Calculated properties

We ran PBE0 on zircon (ZrSiO4) and found that its net magnetic moment μ is 0.00 μB/atom.
When Pr3Ag4Sn4 (Immm) is calculated with r²SCAN, the formation enthalpy is -0.62 eV per atom.